Simulation summary

crystal	space group	functional	frequency of the lowest-lying optical mode [cm⁻¹]	highest zone-centre phonon wavenumber with the longitudinal-optical (LO) correction [cm⁻¹]	total hyperbolic bandwidth [cm⁻¹]
LiRbSe	P4/nmm	r2SCAN+rVV10	69	381	95